When Ge3Si3N8 (space group Imm2) (-1% isotropic strain within the (001) plane) is calculated with GLLB-SC, the electron effective mass is 0.38 m_0.